Computed values

r2SCAN+U predicts that V_{O}⁰ in 2H-BaNiO3 (space group P63/mmc) (O-rich) has an E<sub>f</sub> of 1.64 eV.